Simulation summary

- amorphous form of InGaZnO$_4$, Zn atom (neighbours O at 1.94, 1.95, 1.95 and 2.26 Å; nearest metal Zn at 3.15 Å; 2.22 Å from the defect) at an O vacancy (charge +2; the missing O was bonded to 2 Ga and 1 Zn; nearest metals Ga at 2.1 Å, Zn at 2.2 Å, Ga at 2.6 Å, Zn at 3.0 Å and In at 3.2 Å): LAK ΔSCF on r2SCAN geometries (remark: not checked against measurements; a learned potential made the glass; without the cell's charged background, about 0.2 eV higher per unit of positive charge) ΔBE(Zn 2p) relative to the Zn mean in the defect-free film 0.00 eV
- bcc Mo symmetric tilt Σ9 (221)/[1$\bar{1}$0] GB with S solute, one solute per 0.89 nm² of boundary area: RPBE (remark: only its sign in r2SCAN was checked against measurements) Δ(2γ_int) per solute atom in the Rice-Wang model, solute at its most stable site on either fracture surface (negative = embrittling) -1.84 eV
- a free-standing (110) film of 8 cation layers cut from polar orthorhombic (Pca21) ZrO2, polar axis c, with 3 HCl taken up on each face per 37 Å² cell: PBEsol on r2SCAN+rVV10 geometries (remark: not checked against measurements) surface formation energy (mean of both faces, relative to the crystal and free HCl at 0 K) -0.42 J/m2, relative energy (references: bulk monoclinic P21/c and free HCl, 0 K) -70.8 meV per cation, bulk energy of the parent phase with respect to monoclinic P21/c bulk 52.3 meV per cation, [E(slab + n HCl) − E(bare slab) − n E(HCl)]/n -1.509 eV
- 4H-SiC (space group P63mc), P on Si's site, 4H polytype, quasi-cubic (k) Si site, charge +1, no free-carrier scattering, 1e20 defects/cm³: r2SCAN + T-matrix and Boltzmann transport (remark: this method missed its lab check on dopants that give free carriers; the defect's scattering is probably a little low) avg. phonon-defect scattering rate (ΔIFC only, f = 2 THz) 0.0033 ns⁻¹, avg. phonon-defect scattering rate (ΔIFC only, f = 3 THz) 0.018 ns⁻¹, avg. phonon-defect scattering rate (ΔIFC only, f = 4 THz) 0.064 ns⁻¹, avg. phonon-defect scattering rate (ΔIFC only, f = 6 THz) 0.49 ns⁻¹, avg. phonon-defect scattering rate (ΔIFC only, f = 8 THz) 3.2 ns⁻¹, avg. phonon-defect scattering rate (ΔIFC only, f = 12 THz) 9.5 ns⁻¹
- amorphous SiO$_2$ with 4.1 OH/nm², inhibitor layer of pinacolborane (bound by HBpin + H* → BC6H12O2* + H2), 1.45 nm² supercell: r2SCAN+rVV10 (remark: this method missed its lab check on layers' densities and losses; one patch of a glass that a learned potential made; sensitive to the site; the slab has a lower form; this layer may not form) saturation coverage, until sites run out or further molecules gain over 1.0 eV less than the first 2.8 molecules per nm²
- nitrogen dangling bond with two N–Si back bonds near the interface between SiO$_2$ and Si$_3$N$_4$, 3.7 Å into the a-Si$_3$N$_4$ from interface 2: r2SCAN meta-GGA (remark: one site in one model; one charge is only metastable; the glass itself may hold the carrier; the defect moves or rebonds away from this site; the same calculation in HSE06 missed its lab check) Fermi level above the amorphous Si$_3$N$_4$ VBM at which charge states +2 and 0 have equal formation energy -0.05 eV, Fermi level above the amorphous Si$_3$N$_4$ VBM at which charge states +1 and 0 have equal formation energy -0.18 eV
- W (space group Im$\bar{3}$m), Al diffusion by exchange with a vacancy, W-site substitutional–vacancy pair, vacancy also on the W site: RPBE on r2SCAN geometries (remark: the same calculation in r2SCAN missed its lab check on differences between solutes) Q with thermal equilibrium vacancies 4.91 eV, Q at fixed vacancy concentration 1.67 eV
- Ca and Ti co-doped wurtzite Al$_{0.75}$Sc$_{0.25}$N (8.33% and 8.33% of cation sites, respectively), fully relaxed, single Al$_{28}$Sc$_{12}$Ti$_4$Ca$_4$N$_{48}$ SQS: GGA-PBEsol clamped static relative permittivity perpendicular to the c axis 10.82, static dielectric tensor component ε$_{33}$ at fixed strain 15.34
- Cu2O(100) with 5.6 bridging OH per nm² (a model of copper's native oxide) versus amorphous SiO2 with 4.1 OH per nm², initial uptake of Mo(C6H6)2 with no inhibitor, precursor at 10 Pa: transition-state theory on rev-vdW-DF2//r2SCAN+rVV10 (no better than guessing on published processes) (remark: this method missed its lab check on sticking probabilities; first steps on ideal surfaces, not a film's selectivity; one patch of a glass that a learned potential made; the limits are for a further step that takes 1 s or no time; the slab has a lower form; this approach missed its lab check on selectivity; uptake on SiO2 may be too low; uptake on oxidised Cu may be too low) lower limit of the base-10 logarithm of the rate of uptake on oxidised Cu relative to that on SiO$_2$ at 150 °C -8.3, lower limit of the base-10 logarithm of the rate of uptake on oxidised Cu relative to that on SiO$_2$ at 250 °C -6.6, lower limit of the base-10 logarithm of the rate of uptake on oxidised Cu relative to that on SiO$_2$ at 350 °C -6.3, log10 of the oxidized-Cu/SiO$_2$ uptake rate ratio, upper limit, at 150 °C -4.9, log10 of the oxidized-Cu/SiO$_2$ uptake rate ratio, upper limit, at 250 °C -1.2, log10 of the oxidized-Cu/SiO$_2$ uptake rate ratio, upper limit, at 350 °C 1.4
- bare Ru(0001), H2O adsorbed on a full inhibitor layer of butanal (bound by butanal → C4H7O* + ½ H2; 3.8 per nm²), 1.57 nm² cell: r2SCAN+rVV10 (remark: includes a rearrangement of the surface) supercell dipole moment change due to adsorption, positive when the positive end points to the vacuum 0.05 e Å, change in work function upon adsorption -0.06 eV, zero-point energy (ZPE) contribution to the adsorption energy 0.11 eV, harmonic adsorption entropy at 250 °C and 1 bar -159 J/(mol K)
- a-In-Ga-Zn-O (In:Ga:Zn = 2:1:2) containing an H_i defect, charge state +1, H forms a hydroxyl on an O with one Ga (1.96 Å) and two In neighbours (2.26, 2.26 Å), nearest other O 1.64 Å from H: r2SCAN meta-GGA (remark: a learned potential made the glass; this method's wavenumbers just missed their lab check) harmonic O-H stretching frequency 2962 cm⁻¹, r(O–H) 1.004 Å, net charge on H by Bader partitioning 0.63 e
- gaseous hafnium tetrafluoride (HfF4), Hf atom (bonded to 4 F), in the isolated-molecule limit: PBEsol ΔSCF on r2SCAN+rVV10 geometries (remark: its lab check passed, but lacked some of these elements; less sure for a transition metal in a compound) ΔE$_B$(Hf 4f7/2) relative to Hf bound to 4 Cl in HfCl$_4$(g) 0.97 eV
- wurtzite BeO (space group P63mc), F on O's site next to a vacancy of O, charge +1: r2SCAN meta-GGA net Bader charge of one oxygen atom located 3.3 Å from the centre of the defect -1.72 e, net Bader charge of one oxygen atom located 3.4 Å from the centre of the defect -1.74 e, mean Bader charge on 2 O atoms at 3.8 Å from the defect centre -1.72 e
- Σ51 (117)[1-10] symmetric tilt grain boundary in rock-salt TiC: RPBE (remark: not checked against measurements) E$_{GB}$ 1.715 J/m2
- ring species cyclo[C(CH$_2$)CCHCHCH] adsorbed on Si-terminated PtSi(011), axes ordered b < a < c: optB88-vdW//rev-vdW-DF2 (remark: the same calculation in rev-vdW-DF2 missed its lab check) E$_f$ (vs. CH$_4$(g), H$_2$(g)) 6.07 eV
- aqueous scission of the zirconium–oxygen bond in Zr(OH)$_3$-OZr(OH)$_3$ (a molecular model for ZrO$_2$) by HF in the presence of H$_3$O⁺, 1 M pre-complexed etchant, +3 explicit H2O, new metal-ligand bond forms first: ωB97M-V/SMD//B3LYP-D4 (remark: this method missed its lab check; includes the metal's uptake of water; the metal may hold too few waters; forms with a further bridge, which can be much lower, were left out) Gibbs free energy of the reactant complex relative to the separated reactants at 25 °C -133.3 kJ/mol, free energy of the Zr–F bond-forming transition state TS1 relative to the isolated reactants at 25 °C -98.9 kJ/mol, Gibbs free energy change from the separated reactants to the bond-intact intermediate bearing a new non-water ligand on the metal center at 25 °C -182.1 kJ/mol, ΔG$_{TS2}$ relative to the free reactants (Zr-O breaking, T = 25 °C) -132.2 kJ/mol, Gibbs free energy of the product complex relative to the separated reactants at 25 °C -138.7 kJ/mol
- dissociative electron attachment to gas-phase MnCl yielding Cl⁻ and Mn: B2GP-PLYP-D3(BJ)//ωB97X-D3(BJ) (remark: not checked against measurements) 0 K thermochemical limit for the reaction -0.10 eV
- neutral F atom interacting with a neutral Cl atom in vacuum, collision: head-on, energy: CM frame, electronic state: lowest found: scalar-relativistic PBE0 (remark: not checked against measurements) distance of closest approach at 1000 eV 0.3508 Å, distance of closest approach at 3000 eV 0.2154 Å
- the gas-phase dissociative electron attachment e⁻ + IrMe(CO)2 → IrMe(CO)⁻ + CO: r2SCAN-D4//ωB97X-D3(BJ) (remark: not checked against measurements) 0 K thermochemical limit for the reaction 0.21 eV
- a single Mo adatom on Al(111): r2SCAN+rVV10 (remark: functionals disagree on its spin) shortest interatomic distance to Al at the equilibrium adsorption site (lowest in energy) 2.50 Å, elevation above the unadsorbed surface's outermost atom at the energetically lowest site 1.77 Å, adatom spin moment magnitude (Hirshfeld) at the preferred adsorption site 2.77 μ_B
- Si(110), with one F on each top Si atom, etch step (*Si)(*SiF)2SiF + F(g) → (*SiF)2SiF2 + *Si• (F• breaking the Si-Si back bond), 1.25 nm² cell: HSE06-D3(BJ)//r2SCAN+rVV10 with a ωB97M-V cluster correction (remark: not checked against measurements) reaction energy with the separated reactants as the zero of energy -3.45 eV
- elementary step CpH* → (Cp)* + H* on the Al termination of Al$_3$Ta(110): r2SCAN+rVV10//rev-vdW-DF2 (remark: not checked against measurements) ΔE$_r$ (each adsorbed species calculated separately) -0.15 eV
- anatase TiO2 with 1 Ga for Ti and 1 P for Ti in 8 formula units, lowest arrangement found, stress-free, space group P1, the ideal anatase cell's axes a ≤ b: r2SCAN+rVV10 (remark: this method missed its lab check) a-axis soft-mode frequency 294 cm⁻¹, soft-mode frequency (E ∥ b) 235 cm⁻¹, soft-mode frequency along the c axis 299 cm⁻¹, soft-mode dielectric strength normalised to the sum over all polar phonons (E ∥ a) 0.18, soft-mode share of the b-axis lattice permittivity 0.18, ratio of the soft-mode dielectric strength to the ionic permittivity along c 0.14
- clean (001) face of HfO$_2$ in the monoclinic phase, Al atom (in C2H6Al; bonded to 2 C, and to 2 O of the surface) of reacted AlMe3 (split into C2H6Al (on Hf and O) and CH3 (on Hf)), coverage 0.95 × 10¹⁴ cm⁻²: r2SCAN+rVV10 (remark: the surface is metastable, as it has a lower form; other products may be lower) Al-C bond length (min) 1.94 Å, length of the longest aluminum–carbon bond 2.06 Å, minimum adsorbate–substrate bond length d(Al–O) 1.78 Å, Al-O bond length to surface (max) 1.81 Å, z − z(top heavy atom of the adsorbate-free surface) 1.3 Å